| Compound | Space group | Theory | Remark | Result | measured |
|---|---|---|---|---|---|
| SbAsSe<sub>3</sub> | P2<sub>1</sub>/c, no. 14 | HSE | - | calculated minimum direct band gap 1.98 eV | - |
| ZnBeO<sub>2</sub> | I-42d, no. 122 | HSE | - | calculated minimum direct band gap 4.60 eV | - |
| TlCrO3 | Pnma | r2SCAN+U+rVV10 | - | calculated minimum direct band gap 0.69 eV | - |
| ordered In<sub>0.5</sub>Al<sub>0.5</sub>Sb | P-4m2, no. 115 | HSE | - | calculated minimum direct band gap 1.20 eV; calculated SOC-corrected band gap 0.96 eV; density 4.99 g/cm³; formation energy with respect to competing phases 10 meV/atom | - |
| ordered In<sub>0.25</sub>Al<sub>0.75</sub>Sb | P-43m, no. 215 | HSE | - | calculated minimum direct band gap 1.50 eV; calculated SOC-corrected band gap 1.27 eV | - |
| BaLaMgRuO<sub>6</sub> | I-4, no. 82 | HSE | - | calculated minimum direct band gap 2.60 eV | - |
| HfTeO<sub>5</sub> | C2/c, no. 15 | HSE | - | calculated minimum direct band gap 4.14 eV | - |
| lanthanum lutetium oxide (LaLuO<sub>3</sub>) | Pnma, no. 62 | HSE | - | calculated minimum direct band gap 6.36 eV; density 8.19 g/cm³; formation energy with respect to competing phases 9 meV/atom | optical gap = 5.6 eV (perovskite) |
| NaBC | P63/mmc | r²SCAN | - | calculated minimum direct band gap 1.34 eV | - |
| HoCrO4Cl | C2/m | HSE | 4f levels left out | calculated minimum direct band gap 2.75 eV; calculated SOC-corrected band gap 2.39 eV | - |
| ordered Ga<sub>0.5</sub>Al<sub>0.5</sub>Sb | R3m, no. 160 | GGA-PBEsol | - | calculated minimum direct band gap 0.29 eV; calculated SOC-corrected band gap 0.09 eV | - |
| BaCaGdNbO<sub>6</sub> | P222, no. 16 | HSE | - | calculated minimum direct band gap 4.58 eV; calculated SOC-corrected band gap 4.55 eV | - |
| BaMnO4 | Pnma | HSE | - | calculated minimum direct band gap 1.93 eV; density 4.59 g/cm³; formation energy with respect to competing phases 149 meV/atom | density = 4.85 g/cm³ (298 K) |
| tetragonal LaVO4 | I41/amd | HSE | - | calculated minimum direct band gap 4.60 eV | - |
| potassium orthosilicate (K<sub>4</sub>SiO<sub>4</sub>) | P2<sub>1</sub>/c, no. 14 | HSE | - | calculated minimum direct band gap 4.86 eV | - |
| Tl<sub>4</sub>SnTe<sub>3</sub> | I4/mcm, no. 140 | HSE | - | calculated minimum direct band gap 0.22 eV; calculated SOC-corrected band gap 0.06 eV | - |